DFT results

| formula | method | remark | reaction energy with each species adsorbed separately [eV] |
|---|---|---|---|
| the reaction Ti(CH3)* → Ti(CH2)* + H* on Si-terminated C54-TiSi2(111) | r²SCAN+rVV10//rev-vdW-DF2 | this method puts whole depositions too far uphill | 0.22 |
| the reaction CH2C(C)CH2* + O* → CH2C(C)CH* + OH* on Ru(10-15) | optB88-vdW//rev-vdW-DF2 | not checked against measurements | 1.00 |
| the reaction SiF2I2* → SiF2I* + I* on Si-terminated PtSi(011) (axes b < a < c) | rev-vdW-DF2 | not checked against measurements | -1.52 |
| dissociation of adsorbed MoO₂I into MoO₂* and I* on Si-terminated t-MoSi₂(112) (tetragonal) | RPBE//rev-vdW-DF2 | this method puts whole depositions too far uphill; the surface itself rearranges | -0.26 |